DFT results

Calculations on tetragonal Al3Co4Fe (space group P4/mmm) with LDA yield a density of states within about 0.4 eV of the Fermi level of 0.583 states/eV per atom, a spin polarisation near the Fermi level of -16.75 % and a largest spin moment on one atom of 2.696 μB. With rVV10, we obtain for Ag substituting for Pd in PdSnS4 (space group P2/m) (25% Ag) a density of states within about 0.4 eV of the Fermi level of 0.251 states/eV per atom. Calculations on Pb substituting for Al in Ta2AlC MAX phase (space group P63/mmc) (1 in 8) with r2SCAN yield a density of states within about 0.4 eV of the Fermi level of 0.327 states/eV per atom. With WC, we obtain for In substituting for Sn in Ba3LaSn2O9 (space group P-3m1) (1 in 4) a density of states within about 0.4 eV of the Fermi level of 0.714 states/eV per atom.